| Crystal | Symmetry | Case | Method | Result |
|---|---|---|---|---|
| HfTaC2 | R-3m | - | Eliashberg theory (on r2SCAN's linear response, with PBEsol's spin-orbit correction) | coherence length ξ of the defect-free superconductor from r2SCAN, with any correction for spin-orbit interaction 178 nm; product λ⟨ω²⟩ of EPC constant and mean square phonon frequency in r2SCAN, with any SOC correction 1235 meV²; logarithmic average phonon frequency ω_log in r2SCAN, including any spin-orbit correction 27.8 meV |
| trigonal HfTa3C2 | P-3m1 | spin-orbit: if heavy | Eliashberg theory (on r2SCAN's linear response, with PBEsol's spin-orbit correction) | coherence length ξ of the defect-free superconductor from r2SCAN, with any correction for spin-orbit interaction 211 nm; r2SCAN pairing gap variation over the Fermi surface, with spin-orbit correction if any 68 %; product λ⟨ω²⟩ of EPC constant and mean square phonon frequency in r2SCAN, with any SOC correction 316 meV² |
| trigonal HgSb2 | P-3m1 | - | Eliashberg theory (on r2SCAN's linear response, with PBEsol's spin-orbit correction) | coherence length ξ of the defect-free superconductor from r2SCAN, with any correction for spin-orbit interaction 273 nm; product λ⟨ω²⟩ of EPC constant and mean square phonon frequency in r2SCAN, with any SOC correction 58 meV²; logarithmic average phonon frequency ω_log in r2SCAN, including any spin-orbit correction 6.3 meV |
| tetragonal Sc2MgHf | P4/mmm | - | Eliashberg theory (on r2SCAN's linear response, with PBEsol's spin-orbit correction) | coherence length ξ of the defect-free superconductor from r2SCAN, with any correction for spin-orbit interaction 480 nm; product λ⟨ω²⟩ of EPC constant and mean square phonon frequency in r2SCAN, with any SOC correction 116 meV²; logarithmically averaged phonon energy ħω_log 13.0 meV |
| tetragonal Ta2Ge | I4/mcm | spin-orbit: if heavy | Eliashberg theory (on r2SCAN's linear response, with PBEsol's spin-orbit correction) | coherence length ξ of the defect-free superconductor from r2SCAN, with any correction for spin-orbit interaction 207 nm; product λ⟨ω²⟩ of EPC constant and mean square phonon frequency in r2SCAN, with any SOC correction 120 meV² |
| rhombohedral LuZrN2 | R-3m | - | Eliashberg theory (on r2SCAN's linear response, with PBEsol's spin-orbit correction) | coherence length ξ of the defect-free superconductor from r2SCAN, with any correction for spin-orbit interaction 321 nm; product λ⟨ω²⟩ of EPC constant and mean square phonon frequency in r2SCAN, with any SOC correction 965 meV²; logarithmically averaged phonon energy ħω_log 35.3 meV |
| orthorhombic SrAuGa | Pnma | spin-orbit: if heavy | Eliashberg theory (on r2SCAN's linear response, with PBEsol's spin-orbit correction) | coherence length ξ of the defect-free superconductor from r2SCAN, with any correction for spin-orbit interaction 775 nm; λ × mean-squared phonon energy 55.8 meV² |
| Ta4N5 | I4/m | - | Eliashberg theory (on r2SCAN's linear response, with PBEsol's spin-orbit correction) | coherence length ξ of the defect-free superconductor from r2SCAN, with any correction for spin-orbit interaction 34 nm; product λ⟨ω²⟩ of EPC constant and mean square phonon frequency in r2SCAN, with any SOC correction 850 meV²; logarithmic average phonon frequency ω_log in r2SCAN, including any spin-orbit correction 9.5 meV |
| hexagonal Ta2SnC | P63/mmc | spin-orbit: if heavy | Eliashberg theory (on r2SCAN's linear response, with PBEsol's spin-orbit correction) | coherence length ξ of the defect-free superconductor from r2SCAN, with any correction for spin-orbit interaction 651 nm; product λ⟨ω²⟩ of EPC constant and mean square phonon frequency in r2SCAN, with any SOC correction 451 meV² |
| orthorhombic Pd2Te | Cmc21 | spin-orbit: if heavy | Eliashberg theory (on r2SCAN's linear response, with PBEsol's spin-orbit correction) | coherence length ξ of the defect-free superconductor from r2SCAN, with any correction for spin-orbit interaction 102 nm; r2SCAN pairing gap variation over the Fermi surface, with spin-orbit correction if any 32 %; product λ⟨ω²⟩ of EPC constant and mean square phonon frequency in r2SCAN, with any SOC correction 66 meV² |
| cubic Sc2NiPt | Fm-3m | spin-orbit: if heavy | Eliashberg theory (on r2SCAN's linear response, with PBEsol's spin-orbit correction) | coherence length ξ of the defect-free superconductor from r2SCAN, with any correction for spin-orbit interaction 3703 nm; product λ⟨ω²⟩ of EPC constant and mean square phonon frequency in r2SCAN, with any SOC correction 73 meV² |
| rhombohedral HfTiCN | R3m | - | Eliashberg theory (on r2SCAN's linear response, with PBEsol's spin-orbit correction) | coherence length ξ of the defect-free superconductor from r2SCAN, with any correction for spin-orbit interaction 324 nm; product λ⟨ω²⟩ of EPC constant and mean square phonon frequency in r2SCAN, with any SOC correction 1071 meV²; logarithmic average phonon frequency ω_log in r2SCAN, including any spin-orbit correction 36.2 meV |